Al (Pm-3n)
functional: DFT (r2SCAN)
near-Fermi-level density of states (DOS, window half-width ≈ 0.2 eV): 0.381 states/eV per atom

Ni3ZnO7 (R-3), (0001) in-plane biaxial strain of +1%
functional: DFT-PBEsol
atomic volume: 10.1 Å3/atom

W5Al2C3 (R-3m), P = 5 GPa
functional: DFT (r2SCAN)
atomic volume: 12.5 Å3/atom

Sr2CdPBi (P21/m)
functional: hybrid DFT (HSE06)
calculated energy gap: 0.54 eV

Ga2SeS (R3m), R3m configuration, 33% heteroatomic pairs
functional: MACE-MPA-0+D3(BJ) (machine-learned potential)
configurational energy (P2/m ordering taken as zero): 9.761 meV atom⁻¹

LiSr2RuO6 (I4/m)
functional: DFT (LDA)
near-Fermi-level density of states (DOS, window half-width ≈ 0.2 eV): 0.513 states/eV per atom
maximum atom-resolved spin moment: 0.000 μB

Zr3Pt2NiGe3 (P3m1)
functional: hybrid DFT (HSE06)
length of lattice vector a: 4.284 Å
lattice constant c: 10.49 Å
density: 9.367 g/cc
average distance from each atom to its closest neighbor: 2.584 Å
minimum distance from Pt to its nearest neighbors: 2.632 Å
first-shell Pt bond distance (max.): 2.685 Å

NaCl-type GaTe, uniaxially strained by -0.5% along [110]
functional: vdW-DF3-opt1
near-Fermi-level density of states (DOS, window half-width ≈ 0.2 eV): 0.406 states/eV per atom
average electron speed at the Fermi level: 11.29 10⁵ m/s

Hf4BO3 (Pm-3m)
functional: revTPSS
enthalpy of formation: -1.97 eV atom⁻¹

La2PtGa10 (I4/mmm)
functional: DFT (r2SCAN)
enthalpy of formation: -0.63 eV atom⁻¹

Cs2SeS2 (Cmc21), uniaxially strained by -2% along [001]
functional: hybrid DFT (HSE06)
atomic volume: 36.3 Å3/atom

Pt2Si3 (P63/mmc), (10-10) in-plane biaxial strain of +2%
functional: DFT-PBEsol
atomic volume: 16.1 Å3/atom

Ba3ZrTi2O9 (P-3m1)
functional: hybrid DFT (HSE06)
CBM effective mass: 0.61 m0

MoTe2 (P21/m), P = 2 GPa
functional: PBEsol+DMFT
calculated energy gap: 0.00 eV
experiment: MoTe2 (1T', P21/m): optical gap 0.06 eV (monolayer, mechanically exfoliated, approximate, FTIR absorption)

In2AsSb2P5 (I-4m2)
functional: OFR2
enthalpy of formation: 0.16 eV atom⁻¹

Ga2Al2NAs3 (P-4m2)
functional: DFT-PBEsol
median of the energy distribution of optical transitions: 4.157 eV